Calculated properties

1. Ge1 Mo1 Si1(101) surface (P4/nmm, #129), 12.4 Å slab: r2SCAN density of states within about 0.2 eV of the Fermi level 0.353 states/eV per atom
2. Ga1 Mg4 Zn1, (110)-oriented film, ca. 12 Å thick: WC (remark: doubtful) density of states within about 0.2 eV of the Fermi level 0.493 states/eV per atom
3. TaMo2C, (11-20) film, about 8 Å thick (on the ordered crystal's own axes), with W for the outermost Mo: PBEsol density of states within about 0.2 eV of the Fermi level 0.829 states/eV per atom
4. C1 Hf2 N1(110) surface (P4/nmm, #129), 11.4 Å slab: r²SCAN+SOC density of states within about 0.2 eV of the Fermi level 0.184 states/eV per atom
5. Ni2 Pd1 Ti2(100) surface (P4/mbm, #127), 6.7 Å slab: AM05 density of states within about 0.2 eV of the Fermi level 1.027 states/eV per atom
6. hcp Ag (P63/mmc), (10-11) surface, 6.6 Å film: BLYP density of states within about 0.2 eV of the Fermi level 0.295 states/eV per atom
7. Mo1 W1(100) surface (P4/nmm, #129), 11.1 Å slab: r²SCAN+SOC (remark: doubtful) density of states within about 0.2 eV of the Fermi level 0.673 states/eV per atom
8. Zr4CSb2As (P-3m1): HSE06 density of states within about 0.2 eV of the Fermi level 0.398 states/eV per atom
9. Al2 Ga3 Y1(10-10) surface (P-3m1, #164), 7.8 Å slab: r2SCAN density of states within about 0.2 eV of the Fermi level 0.326 states/eV per atom
10. Ni2 Sn3, (0001)-oriented film, approx. thickness 12 Å, Al instead of the outermost Sn: LDA (remark: doubtful) density of states within about 0.2 eV of the Fermi level 0.482 states/eV per atom
11. O1 Zr2 (P42/mnm, #136): HSE06 density of states within about 0.2 eV of the Fermi level 0.378 states/eV per atom
12. BaLa4 (I4/mmm), (101) surface, 7.3 Å film: r2SCAN density of states within about 0.2 eV of the Fermi level 1.686 states/eV per atom
13. Ag2 Sc1 Y3 (P4/mmm, #123): HSE06 density of states within about 0.2 eV of the Fermi level 0.799 states/eV per atom
14. C1 Hf1 N1 Zr1(11-20) surface (P3m1, #156), 6.4 Å slab: BEEF-vdW density of states within about 0.2 eV of the Fermi level 0.415 states/eV per atom
15. Ga1 O2 Pd1 (R-3m, #166): HSE06 density of states within about 0.2 eV of the Fermi level 0.082 states/eV per atom
16. fcc Al: r2SCAN density of states within about 0.2 eV of the Fermi level 0.368 states/eV per atom, mean Fermi velocity 14.87 10⁵ m/s
17. Mo1 Si2 W1(110) surface (P4mm, #99), 11.2 Å slab: HSE06 density of states within about 0.2 eV of the Fermi level 0.387 states/eV per atom
18. Al1 Pt6 Y2(001) surface (C2/m, #12), 12.0 Å slab: EV93 density of states within about 0.2 eV of the Fermi level 0.453 states/eV per atom
19. Sc8RuCu2 (C2/m), (110) surface, 8.9 Å film: rev-vdW-DF2 density of states within about 0.2 eV of the Fermi level 1.247 states/eV per atom
20. Ag2 Al2 Ga4 Mg3(0001) surface (P-3m1, #164), 12.2 Å slab: r2SCAN density of states within about 0.2 eV of the Fermi level 0.284 states/eV per atom
21. As1 Cr1 Pd1(10-10) surface (P-62m, #189), 22.4 Å slab: PBEsol density of states within about 0.2 eV of the Fermi level 0.499 states/eV per atom, spin polarisation near the Fermi level 21.59 %, largest spin moment on one atom 3.380 μB
22. Ge2 Pd1 Sr1 Zn1(100) surface (I-4m2, #119), 4.3 Å slab: r2SCAN density of states within about 0.2 eV of the Fermi level 0.491 states/eV per atom
23. Mg3 Sr4(110) surface (I4/mmm, #139), 8.6 Å slab: LDA density of states within about 0.2 eV of the Fermi level 0.855 states/eV per atom
24. Pd3 Te2(0001) surface (R32, #155), 7.9 Å slab: r²SCAN+rVV10 density of states within about 0.2 eV of the Fermi level 0.891 states/eV per atom